Simulation summary

We ran HSE06 on r²SCAN geometries on an O atom (neighbours Zn at 1.93 Å (which has 3 O), Zn at 1.96 Å (4 O), In at 2.08 Å (6 O), Zn at 2.25 Å (5 O); 3.24 Å from the defect) at an O vacancy (charge +1; the missing O was bonded to 4 Zn; nearest metals Zn at 1.9 Å, Zn at 1.9 Å, Zn at 2.7 Å, Zn at 2.7 Å and Zn at 3.4 Å) in a-InGaZnO (In:Ga:Zn = 1:1:4) (remark: a learned potential made the glass; it may ionize in a larger cell; this form is never the stable one in HSE06) and found that its spin-up minus spin-down s-electron count in the atomic PAW sphere is 0.004 electrons and its l = 1 projected spin population in the atom's PAW augmentation sphere is 0.029 electrons.
We ran HSE06 on r²SCAN geometries on a Ga atom (neighbours O at 1.83, 1.83, 1.84 and 1.86 Å; nearest metal In at 2.98 Å; 3.48 Å from the defect) at interstitial H (charge 0; as H on metal; nearest metals Zn at 1.6 Å, Ga at 3.5 Å, Ga at 4.1 Å, Ga at 4.2 Å and In at 4.4 Å) in amorphous InGaZnO4 with a low mass density of 4.75 g cm⁻³ (remark: a learned potential made the glass; this form is never the stable one in HSE06) and found that its spin-up minus spin-down s-electron count in the atomic PAW sphere is -0.002 electrons, its l = 1 projected spin population in the atom's PAW augmentation sphere is -0.002 electrons and its d spin density integrated over the atom's PAW sphere is 0.002 electrons.